Computed values

[rev-vdW-DF2] Ni/Si-terminated NiSi(111) with adsorbed CH3CCH2: d(C_ads–Si_surf), shortest = 1.93 Å, maximum C-H bond length within the adsorbate = 1.11 Å, maximum C–C bond distance in the adsorbate = 1.55 Å
[rev-vdW-DF2] CH3CH2CH2C adsorbed on Si/Ti-terminated C54-TiSi2(131) (axes a < b < c): d(C_ads–Si_surf), shortest = 1.84 Å, d(C_ads–Ti_surf), shortest = 2.42 Å, d(H_ads–Ti_surf), shortest = 2.12 Å, d_C–C of the adsorbed species = 1.53 Å
[rev-vdW-DF2] Co/Si-terminated CoSi2(110) with adsorbed CH2NH: d(C_ads–Si_surf), shortest = 1.94 Å, d(N_ads–Si_surf), shortest = 1.73 Å, intra-adsorbate C–H bond length = 1.11 Å, intra-adsorbate C–N bond length = 1.45 Å, intra-adsorbate N–H bond length = 1.02 Å